Computed values

1. AlN (Fm-3m, cubic), neutral N vacancy, 32-atom cell: DFT (PBEsol) net spin magnetization integrated over the cell 0.999 μ_B, maximum local spin moment 0.096 μ_B
2. Tl2SiF6 (Fm-3m, cubic), neutral F vacancy, 36-atom cell: r2SCAN+rVV10 net spin magnetization integrated over the cell 1 μ_B, maximum local spin moment 0.060 μ_B
3. Sr2HfTiO6 (I4/m, tetragonal), substitutional N on the O site (6-fold site), 16.7% N: DFT (PBEsol) net spin magnetization integrated over the cell 1 μ_B
4. CaZnC2O6 (R-3), Ga substituting for C, 1 in 8: PBE+D4 net spin magnetization integrated over the cell 1 μ_B, maximum local spin moment 0.178 μ_B
5. β-Si3N4 (P63/m, hexagonal), neutral N vacancy (site 1 of 2), 28-atom cell: DFT (PBE) (remark: doubtful) net spin magnetization integrated over the cell 0.486 μ_B, maximum local spin moment 0.172 μ_B
6. calcite-type ScBO3, substitutional Ge on the B site, 1 in 8: DFT (PBE) net spin magnetization integrated over the cell 1 μ_B, maximum local spin moment 0.247 μ_B
7. Sr2GaVO6 (Fm-3m, cubic), neutral vanadium vacancy, 40-atom cell: DFT (PBE) (remark: doubtful: the moment doesn't fit the electron count, so bands are partly filled on this k-mesh) net spin magnetization integrated over the cell 4.333 μ_B, maximum local spin moment 0.398 μ_B
8. rock-salt ZnO, neutral Zn vacancy, 32-atom cell: DFT (PBEsol) (remark: doubtful: the moment doesn't fit the electron count, so bands are partly filled on this k-mesh) net spin magnetization integrated over the cell 0.949 μ_B, maximum local spin moment 0.050 μ_B
9. K2TaSbO6 (Fm-3m), N substituting for O, 1 in 24: r2SCAN+D3(BJ) net spin magnetization integrated over the cell 1 μ_B, maximum local spin moment 0.592 μ_B
10. MgZn2O3 (Imm2), Mn substituting for Zn, 25% Mn: DFT (PBEsol) net spin magnetization integrated over the cell 5 μ_B, maximum local spin moment 4.274 μ_B
11. anti-PbCl2-type Cs2Se, neutral Cs vacancy (3-fold site), 24-atom cell: r2SCAN meta-GGA net spin magnetization integrated over the cell 0.998 μ_B, maximum local spin moment 0.081 μ_B
12. SnGe3 (P63mc, hexagonal), neutral Ge vacancy (next to 3 Ge and 1 Sn), 32-atom cell: DFT (PBEsol) (remark: doubtful) net spin magnetization integrated over the cell 0.105 μ_B, maximum local spin moment 0.003 μ_B
13. HfSiO4 (I41/amd, tetragonal), substitutional N on the O site, 1 in 24: DFT (PBE) net spin magnetization integrated over the cell 1 μ_B, maximum local spin moment 0.493 μ_B
14. ilmenite CdSnO3 (R-3), neutral Sn vacancy, 40-atom cell: SCAN net spin magnetization integrated over the cell 4 μ_B, maximum local spin moment 0.371 μ_B
15. ZnInAlS4 (I-4, tetragonal), substitutional Hg on the In site, 1 in 5: DFT-LDA (remark: doubtful: the moment doesn't fit the electron count, so bands are partly filled on this k-mesh) net spin magnetization integrated over the cell 0.835 μ_B, maximum local spin moment 0.063 μ_B
16. Ge2Si3 (C2/m, monoclinic), neutral Ge vacancy (next to 1 Ge and 3 Si), 30-atom cell: DFT (PBEsol) net spin magnetization integrated over the cell 0.098 μ_B, maximum local spin moment 0.013 μ_B
17. Li2TaNbO6 (R3), Mo substituting for Ta, 1 in 4: r2SCAN meta-GGA (remark: doubtful) net spin magnetization integrated over the cell 1 μ_B, maximum local spin moment 0.443 μ_B
18. CdZn2Se3 (P3m1, trigonal), substitutional Bi on the Se site (next to 4 Zn), 1 in 12: PBE0 (remark: doubtful) net spin magnetization integrated over the cell 0.000 μ_B, maximum local spin moment 0.000 μ_B
19. Hf2S3Se, neutral S vacancy (site 1 of 3) in a sheet, 36-atom cell: r2SCAN meta-GGA (remark: doubtful: the moment doesn't fit the electron count, so bands are partly filled on this k-mesh) net spin magnetization integrated over the cell 0.991 μ_B, maximum local spin moment 0.048 μ_B
20. Na2CaOF2 (P4/mmm, tetragonal), substitutional La on the Ca site, under +1% of biaxial strain in the (001) plane (on the ordered crystal's own axes), 1 in 4: DFT (PBEsol) (remark: doubtful) net spin magnetization integrated over the cell 0.343 μ_B, maximum local spin moment 0.004 μ_B
21. W3MoSe4Te4 (P3m1), neutral W vacancy (next to 6 Se), 36-atom cell: DFT (PBEsol) (remark: doubtful: the moment doesn't fit the electron count, so bands are partly filled on this k-mesh) net spin magnetization integrated over the cell 0.952 μ_B, maximum local spin moment 0.070 μ_B
22. chalcopyrite-type ZnSnSb2, neutral Sb-on-Zn antisite defect, 32-atom cell: DFT (PBEsol) (remark: doubtful) net spin magnetization integrated over the cell 0.272 μ_B, maximum local spin moment 0.022 μ_B
23. Ge3Si3N8 (Cc, monoclinic), substitutional Al on the Ge site (site 1 of 3), 1 in 6: r2SCAN meta-GGA (remark: doubtful) net spin magnetization integrated over the cell 0.500 μ_B, maximum local spin moment 0.059 μ_B
24. AgNO2 (Imm2, orthorhombic), substitutional C on the N site, 1 in 8: DFT-LDA (remark: doubtful: the moment doesn't fit the electron count, so bands are partly filled on this k-mesh) net spin magnetization integrated over the cell 0.855 μ_B, maximum local spin moment 0.193 μ_B